compound  space group  theory  remark  highest zone-center phonon frequency [cm-1]
SrMgAu  Pnma  DFT (PBEsol)  without LO-TO splitting  218